Calculated properties

amorphous tantalum zirconium germanium oxide (Ta0.4Zr0.4Ge0.2O2.2) was studied in r2SCAN+rVV10 (remark: a learned potential made the glass), where its electronic dielectric constant equals 4.23 and its static dielectric constant equals 17.9.
amorphous Ge26Ag7Se45Te22 was studied in r2SCAN+rVV10 (remark: a learned potential made the glass), where its electronic dielectric constant equals 10.6 and its static dielectric constant equals 17.5.